{"compound": "MoTiTe4", "space_group": "P2/m", "method": "r2SCAN+rVV10", "remark": "doubtful: a missing or small moment may come from starting with too little spin, or none", "mean distance from the Mo site to its 6 nearest neighbours [Å]": 2.750}